{"formula": "CaLi₂Zn₂", "sg": "I4/mmm, #139", "case": "lattice parameters set to CaCu₂Zn₂ values", "xc": "r2SCAN", "lowest q = 0 optical phonon frequency ν_opt (minus sign if imaginary) [cm-1]": 41.59}